Rb2Zn3O4 (C2/c); DFT-r2SCAN; electron density-of-states effective mass: 0.30 m₀; CB effective density of states at room temperature: 4.2e+18 per cm³; energy offset of the second conduction band from the first: 2.87 eV; effective hole mass: 2.2 m₀; valence-band density-of-states effective mass: 2.5 m₀; 300 K effective density of valence-band states N<sub>V</sub>: 9.9e+19 per cm³
monoclinic KAlP (C2/m, monoclinic); DFT-r2SCAN; electron density-of-states effective mass: 0.96 m₀; CB effective density of states at room temperature: 2.4e+19 per cm³; energy offset of the second conduction band from the first: 0.97 eV; effective hole mass: 0.52 m₀; valence-band density-of-states effective mass: 1.0 m₀; 300 K effective density of valence-band states N<sub>V</sub>: 2.7e+19 per cm³
C8H7NO3S (P21/m); r2SCAN+rVV10; electron density-of-states effective mass: 5.9 m₀; CB effective density of states at room temperature: 3.6e+20 per cm³; energy offset of the second conduction band from the first: 0.21 eV; effective hole mass: 5.9 m₀; valence-band density-of-states effective mass: 7.4 m₀; 300 K effective density of valence-band states N<sub>V</sub>: 5e+20 per cm³
Na3LiBr4 (Cmmm); r2SCAN+rVV10; electron density-of-states effective mass: 0.33 m₀; CB effective density of states at room temperature: 4.9e+18 per cm³; energy offset of the second conduction band from the first: 1.38 eV; effective hole mass: 2.2 m₀; valence-band density-of-states effective mass: 5.7 m₀; 300 K effective density of valence-band states N<sub>V</sub>: 3.4e+20 per cm³
monoclinic La<sub>2</sub>GaAlO<sub>6</sub> (C2/m, monoclinic); DFT-r2SCAN; electron density-of-states effective mass: 0.73 m₀; CB effective density of states at room temperature: 1.6e+19 per cm³; energy offset of the second conduction band from the first: 0.46 eV; effective hole mass: 1.7 m₀; valence-band density-of-states effective mass: 4.0 m₀; 300 K effective density of valence-band states N<sub>V</sub>: 2e+20 per cm³
monoclinic NaAgBe<sub>2</sub>Cl<sub>6</sub> (C2/c, monoclinic); DFT-r2SCAN; electron density-of-states effective mass: 0.56 m₀; CB effective density of states at room temperature: 1e+19 per cm³; energy offset of the second conduction band from the first: 1.03 eV; effective hole mass: 12 m₀; valence-band density-of-states effective mass: 17 m₀; 300 K effective density of valence-band states N<sub>V</sub>: 1.8e+21 per cm³
CsMnZr6I14 (Cmce); r2SCAN+rVV10; electron density-of-states effective mass: 3.0 m₀; CB effective density of states at room temperature: 1.3e+20 per cm³; energy offset of the second conduction band from the first: 0.00 eV; effective hole mass: 15 m₀; valence-band density-of-states effective mass: 6.7 m₀; 300 K effective density of valence-band states N<sub>V</sub>: 4.3e+20 per cm³
monoclinic AgS<sub>2</sub>IO<sub>8</sub> (C2/m, monoclinic); r2SCAN+rVV10; electron density-of-states effective mass: 3.7 m₀; CB effective density of states at room temperature: 1.8e+20 per cm³; energy offset of the second conduction band from the first: 0.53 eV; effective hole mass: 3.7 m₀; valence-band density-of-states effective mass: 4.0 m₀; 300 K effective density of valence-band states N<sub>V</sub>: 2e+20 per cm³